Simulation summary

Within r2SCAN+U, KCrCl3 in I4/mcm is found to have a cell volume per atom of 25 Å^3/atom.